Computed values

Calculations on Si self-diffusion along the Σ9 (114)[1-10] symmetric tilt grain boundary in diamond-cubic Si (charge 0) with DD-PBE0 (remark: not checked against measurements; not relaxed in its magnetic state) yield an activation energy difference relative to bulk diffusion, along the easiest direction of -1.54 eV.
With r²SCAN on r²SCAN+rVV10 geometries, we obtain for a C atom (bonded to 3 H and N; C-N 1.50 Å) of intact adsorbed HNMe2 on F-covered AlN(0001) (3 F per 4 topmost Al) (coverage 1.00 per nm²) (remark: the slab has an unscreened polarization field; a bond of the surface opens) an initial-state Bader charge of C (no core hole) of 0.23 e, a Q_Bader of C (final state, incl. core-hole charge) of -0.81 e and a screening electrons gained by the adsorbate with the core hole (Bader count, which overstates charge transfer) of 0.12.
With DFT-r2SCAN, we obtain for a Zn atom (bonded to 4 O; 3.93 Å from the defect) at an O vacancy (charge +2; the missing O was bonded to 1 Ga and 3 Zn; nearest metals Ga at 1.8 Å, Zn at 2.2 Å, Zn at 2.3 Å, Zn at 2.3 Å and Zn at 3.1 Å) in a-Ga-Zn-O (cation ratio Ga:Zn = 1:2) (remark: such values missed their lab check; a learned potential made the glass) a ⁶⁷Zn quadrupolar coupling constant C_Q of 15.7 MHz and an asymmetry parameter η of the electric field gradient tensor of 0.77.
With DFT-r2SCAN, we obtain for a suspended 1.07 nm diameter [001]-oriented nanowire of iridium monosilicide (IrSi) (space group Pnma, #62) (40 atoms per repeat, as Ir20Si20) an average bond length change upon relaxation from the ideal cut of -1.4 % and a maximum transverse internuclear separation d_max in the wire of 10.2 Å.
Calculations on a rhenium atom occupying a silicon lattice site in quartz (silica) (space group P3221, #154) (charge +2, spin 1/2, about C2 symmetry, nucleus: O with 1 Si at 1.72 Å and 1 Re at 1.77 Å, 1.77 Å from the atom with the most spin, mean of 2 alike) with r²SCAN on HSE06 geometries (remark: in a test radical the isotropic part was over 25% off the all-electron value) yield an isotropic hyperfine interaction with the oxygen-17 nucleus of -7.81 MHz and a ¹⁷O anisotropic hfi parameter (A∥ − a)/2 of -13.5 MHz.
With DFT-r2SCAN, we obtain for a hydrogen–vacancy defect pair (H_i–V_O) in wurtzite beryllium oxide (charge -3, C1 symmetry, local vibrational mode: the highest of 3, mainly a stretch of Be-H) (remark: rough, as the stretch pulls hard on its neighbours) a H→D isotope shift of the defect's harmonic vibrational frequency of -557.2 cm^-1 and a harmonic frequency ratio r = ω(H)/ω(D) for deuterium substitution of the defect's hydrogen of 1.362.
With LAK on r²SCAN geometries, we obtain for an In atom (bonded to 7 O; 3.67 Å from the defect) at an O vacancy with one H 3.0 Å away (charge -1; as H on metal; the missing O was bonded to 1 In, 1 Ga and 1 Zn; the metals nearest to the vacant site are Zn at 1.6 Å, In at 2.0 Å, Ga at 2.5 Å, Zn at 3.1 Å and Zn at 3.5 Å) in melt-quenched amorphous InGaZnO4 (quench rate 270 K/ps) (remark: such values missed their lab check, which had only other elements; a learned potential made the glass; it may ionize in a larger cell; metals trap two of the electrons, and in HSE06 such forms are almost never as stable as charge +1; includes a lasting rearrangement of the glass; the sign means little, as η is near 1) a ¹¹⁵In NMR quadrupolar coupling parameter C_Q of 105 MHz.
With RPBE, we obtain for Cl at the Ir(111)/TaN(0001) coincidence interface with N-terminated WC-type TaN (one solute atom per 1.02 nm², matched at 16:13 surface cells, rotated by 13.9°, TaN strained by 2.7% and 2.7%) (remark: not checked against measurements; an idealized interface, with no sites tried inside the TaN) a segregation energy at the most stable site, relative to a substitutional site in bulk Ir (negative = favorable segregation) of -3.78 eV.
Calculations on breakdown of CH3OH* into CH3* and OH* on an Mo(321) surface carrying a preadsorbed I layer of 6.3 atoms per nm² (1.11 nm² cell) with optB88-vdW//rev-vdW-DF2 (remark: the same calculation in rev-vdW-DF2 missed its lab check on clean surfaces' barriers; a structure isn't fully relaxed; the program warned about an electronic state) yield an E_TS − E_IS, with the adsorbed reactant as initial state of 1.33 eV, a reverse activation barrier from the separately adsorbed products of 2.62 eV, a transition-state energy referenced to the vapour-phase reactant of 0.55 eV and a coverage-induced shift of the transition-state energy from its clean-surface value, both relative to the gas phase of 0.88 eV.
With DD-r²SCAN, we obtain for a silicon–nitrogen defect pair (Si_Hf–N_O) in hafnium silicate (HfSiO4) (space group I41/amd, #141) (in its lowest form at each charge) (remark: the supercell may bias an open shell's anisotropy; not checked against measurements) a biaxial strain coefficient of the formation energy, (001) plane, tensile strain positive, charge state q = 0 of 440 meV/%, a minimum ∂E_form/∂ε over orientations, uniaxial tension along [100] with lateral relaxation, charge state 0 of 180 meV/% and a maximum ∂E_form/∂ε over orientations, uniaxial tension along [100] with lateral relaxation, charge state 0 of 237 meV/%.
Calculations on an O atom (bonded to 3 Ga at 1.81 to 1.95 Å) in Ga2O3 in the amorphous phase (defect-free, quenched sample 7) with HSE06 on r²SCAN geometries (remark: such values missed their lab check; a learned potential made the glass) yield a ¹⁷O NMR quadrupolar coupling parameter C_Q of 6.12 MHz.
With DFT-HSE06, we obtain for a silver atom occupying a hafnium lattice site in ordered Hf0.5Zr0.5O2 (space group Pc, #7) (polar orthorhombic phase, Hf and Zr in alternate (001) planes, charge +1, spin 1, about C1 symmetry, nucleus: O with 2 Hf at 2.13 to 2.30 Å, 2 Zr at 2.15 to 2.30 Å and 1 O at 2.35 Å, 2.35 Å from the atom with the most spin) (remark: a lower, rearranged state exists) an isotropic hyperfine interaction with the oxygen-17 nucleus of -14.2 MHz, a ¹⁷O anisotropic hfi parameter (A∥ − a)/2 of -11.1 MHz, a ¹⁷O quadrupole coupling constant of 1.96 MHz, a η_Q of 0.84, an atomic spin population (Voronoi partitioning) of 0.128 electrons and a PAW-sphere s spin population of the atom of 0.004 electrons.